formula; space group; system; theory; remark; result
La3ZnIn2; P4/mmm; (110) surface, 5.3 Å film; DFT-HSE06; doubtful; D(E) averaged from about 0.2 eV below to about 0.2 eV above EF 0.756 states/eV per atom
gallium aluminum sulfide (GaAlS3); R3c; -; DFT (LDA); -; cell volume per atom 17 A^3/atom